Calculated properties

Sn3Ag2Ni2 [Amm2, orthorhombic] by PBEsol => Debye temperature derived from elastic moduli 214.6 K